Calculated properties

Ni₃CoSe₄ in P4̄3m, -1% (110) biaxial strain by mBEEF => net spin moment 0.2 Bohr magnetons per atom